DFT results

Q: What does PBEsol ΔSCF on r²SCAN+rVV10 geometries give for a Cr atom (in C4CrO4; bonded to 4 C, and to 3 Ru of the surface) of reacted Cr(CO)6 (split into C4CrO4 (on Ru) and 2 × CO (on Ru)) on bare Ru(0001) slab (areal coverage of 0.99 per square nanometer) (remark: its lab check passed, but had no case like this; its calibration, in a metal, may not carry over; other products may be lower; less sure for a transition metal in a compound)?
A: The Fermi-referenced Cr 2p3/2 XPS binding energy calibrated to a single measured peak is 573.71 eV.

Q: What does r²SCAN ΔSCF on r²SCAN+rVV10 geometries give for a Cr atom (in C5CrO5; bonded to 5 C and O) of reacted Cr(CO)6 (split into C5CrO5 (on Al and Ni) and CO (on Ni)) on bare NiAl(110) (coverage 1.08 per nm²) (remark: its lab check passed, but had no case like this; its calibration, in a metal, may not carry over; other products may be lower; less sure for a transition metal in a compound)?
A: The Fermi-referenced Cr 2p3/2 XPS binding energy calibrated to a single measured peak is 574.14 eV.

Q: What does r²SCAN ΔSCF on r²SCAN+rVV10 geometries give for a Cr atom (in C4CrO4; bonded to 4 C, and to 3 Ir of the surface) of reacted Cr(CO)6 (split into C4CrO4 (on Ir) and 2 × CO (on Ir)) on bare Ir(111) slab (areal coverage of 0.98 per square nanometer) (remark: its lab check passed, but had no case like this; its calibration, in a metal, may not carry over; other products may be lower; less sure for a transition metal in a compound)?
A: The Fermi-referenced Cr 2p3/2 XPS binding energy calibrated to a single measured peak is 573.78 eV.